First-principles data

When Pb substituting for In in InSbF6 [C2/m] (1 in 4) is calculated with r2SCAN+rVV10, the theoretical largest spacing between adjacent energy levels near the Fermi level is 2.903 eV and the theoretical HOMO-LUMO gap is 0.000 eV.